{"formula": "Bi2SnBe", "sg": "P-3m1", "xc": "r2SCAN+rVV10", "theoretical band-gap energy [eV]": 0.00}
{"formula": "GaCr3Ti3Ge2", "sg": "P-6", "xc": "r²SCAN", "theoretical band-gap energy [eV]": 0.00}
{"formula": "V2O5", "sg": "P21/c", "observed": "V2O5 (Pmmn): band gap 2.3 eV", "xc": "HSE06", "theoretical band-gap energy [eV]": 2.48}
{"formula": "ordered Cs0.25Rb0.75Au", "sg": "R-3m", "xc": "HSE06", "theoretical band-gap energy [eV]": 0.55}
{"formula": "brizziite (NaSbO3)", "observed": "band gap 3.6 eV (ilmenite)", "xc": "HSE06", "theoretical band-gap energy [eV]": 4.69}
{"formula": "Zr3Fe3Mn2Y4Sr4O24", "sg": "Cc", "xc": "HSE06", "theoretical band-gap energy [eV]": 2.10}
{"formula": "Y3B2", "sg": "Immm", "xc": "r²SCAN", "theoretical band-gap energy [eV]": 0.00}
{"formula": "InSb-I", "observed": "band gap 0.17 eV (zincblende, 300 K)", "xc": "r2SCAN+rVV10", "theoretical band-gap energy [eV]": 0.11}
{"formula": "BiInNb3", "sg": "P4/nmm", "xc": "r²SCAN", "theoretical band-gap energy [eV]": 0.00}
{"formula": "BaSrTiF6", "sg": "Aea2", "xc": "r2SCAN+U", "theoretical band-gap energy [eV]": 1.92}
{"formula": "SnAu2Cs2", "sg": "I41/amd", "xc": "HSE06", "theoretical band-gap energy [eV]": 0.81}
{"formula": "CaAs2Se4", "sg": "P41212", "xc": "r²SCAN", "theoretical band-gap energy [eV]": 1.10}
{"formula": "Mg14AlCr3O48C14", "sg": "R3", "xc": "HSE06", "theoretical band-gap energy [eV]": 3.81}
{"formula": "Sc3SrAs3", "sg": "P3m1", "xc": "r²SCAN", "theoretical band-gap energy [eV]": 0.00}
{"formula": "Bi3RuO7", "sg": "C2221", "xc": "HSE06", "theoretical band-gap energy [eV]": 1.07}
{"formula": "GeS2", "sg": "P42/nmc", "observed": "GeS2 (phase not stated): band gap 3.4 eV", "xc": "HSE06", "theoretical band-gap energy [eV]": 2.25}
{"formula": "Sr5BaAs3", "sg": "R-3", "xc": "r²SCAN", "theoretical band-gap energy [eV]": 0.00}
{"formula": "PbTi8HfSi2C6", "sg": "R3m", "xc": "r²SCAN", "theoretical band-gap energy [eV]": 0.00}
{"formula": "ZrAs2O5", "sg": "P-1", "xc": "r2SCAN+rVV10", "theoretical band-gap energy [eV]": 3.42}
{"formula": "LiNi3O4", "sg": "Cmmm", "xc": "HSE06", "theoretical band-gap energy [eV]": 1.63}
{"formula": "SnInSiSb", "sg": "P4/nmm", "xc": "r2SCAN+rVV10", "theoretical band-gap energy [eV]": 0.00}
{"formula": "HfZn2GeO6", "sg": "P21/c", "xc": "HSE06", "theoretical band-gap energy [eV]": 4.37}
{"formula": "LaVP2", "sg": "Pbcm", "xc": "r2SCAN+rVV10", "theoretical band-gap energy [eV]": 0.00}
{"formula": "Mn3O4", "sg": "Pbcm", "xc": "r2SCAN+U", "theoretical band-gap energy [eV]": 1.25}